First-principles data

DD-RSH-CAM predicts that O-site Se in B1 MgO (remark: a further charge may be stable; the carriers may be the host's own; a charge may not be stable) has a highest thermodynamically stable charge state of 4 e.

r2SCAN+rVV10 with HSE06 band edges predicts that In-site Ta in zinc-blende InSb in #216 (remark: a charge may not be stable; this method missed its lab check) has a highest thermodynamically stable charge state of 2 e.

r2SCAN+rVV10 with HSE06 band edges gives interstitial Fe in 2H-WSe2 in P63/mmc (remark: a lower state may be missing) a highest thermodynamically stable charge state of 1 e and a lowest thermodynamically stable charge state of -1 e.

DFT-HSE06 gives Nb-site Y in trigonal LiNbO3 a highest thermodynamically stable charge state of 4 e and a lowest thermodynamically stable charge state of -2 e.